Computed values

* InGaAl2P4 in I-4: r²SCAN energy of formation -0.6 eV/atom
* tetragonal La2InTe in P4/mmm: HISS volume 35 Å³/atom
* K2NaAgF6 in Fm-3m: PBEsol (remark: doubtful: a missing or small moment may come from starting with too little spin, or none) energy of formation -2.1 eV/atom
* trigonal FrAu3S2 in P-3m1: PBEsol static permittivity 9